DFT results

Calculations on intact adsorbed HexSH on bare Cu(111) (coverage 0.67 per nm²) with r2SCAN on r2SCAN+rVV10 geometries yield a work function after adsorption of 3.99 eV.